DFT results

Formula; Symmetry; System; Theory; Remark; Result
SnAg₃Pt₄; I4/mmm; -; PET-OMAD-S (machine-learned potential); -; volume 16.1 A^3/atom
WSCl₄; P1̄; -; rev-vdW-DF2; -; "strong-absorption onset (α = 10 μm⁻¹) 1.991 eV; 589 nm reflectivity 27.56 %; n(589 nm) 3.100; absorption index k at 589 nm 0.555; n(193 nm) 1.604; absorption index k at 193 nm 0.858"
Pb₂Fe₃; R3̄m; -; MACE-MPA-0 (machine-learned potential); -; "shear modulus (VRH average) 29.45 GPa; VRH-averaged elastic modulus E 76.09 GPa; second-order elastic constant C11 92.07 GPa; second-order elastic constant C12 44.81 GPa; second-order elastic constant C13 39.35 GPa; second-order elastic constant C33 120.2 GPa"
CsCl-type AlFe; -; -1% uniaxial strain parallel to [110]; MEAM (force field); -; "strain energy 0.471 meV/atom; uniaxial stress (tension positive) -1.183 GPa"
ZnIr₂Mn; P4/mmm; -; PBEsol; "not the ground state; without LO-TO splitting"; highest optical phonon frequency at Γ 285 cm^-1
CuPdCoFe₃; P3m1; -; PET-OMat-S (machine-learned potential); -; lowest ω_opt(Γ) (< 0 if imaginary) 112.7 cm^-1
TaRuPb₂O₆; P4/mmm; -; WC; -; "density of states N(E) averaged over approximately EF ± 0.2 eV 0.273 states/eV per atom; spin polarization around the Fermi energy -52.40 %; largest on-site spin moment 0.583 Bohr magnetons"
Ga5Al3N8; Amm2; -; r2SCAN; -; calculated Eg^dir 2.949 eV